Calculations on ScIr₂Si₂ (P4/nmm, No. 129) with r²SCAN yield a shear modulus of 57.0 GPa, a Young's modulus of 156 GPa, a Poisson ratio of 0.37, a density of 10.2 g/cm³, a hydrostatic bulk modulus of 202 GPa and a universal anisotropy index of 0.15.